Task: estimate the hybrid DFT (HSE06) result for Mn substituting for Ga in monoclinic InGaZnO4 in P2/m, monoclinic (Ga and Zn ordered in rows, charge +2, spin 1, about Cs symmetry, nucleus: In with 6 O at 2.15 to 2.34 Å, 3.61 Å from the atom with the most spin) (remark: the isotropic part lacks core polarization).
Answer: smallest-magnitude principal value of the ¹¹⁵In hyperfine tensor 3.37 MHz, indium-115 hyperfine tensor eigenvalue with the second-largest absolute value 3.60 MHz and ¹¹⁵In HFC tensor principal value of greatest magnitude 7.61 MHz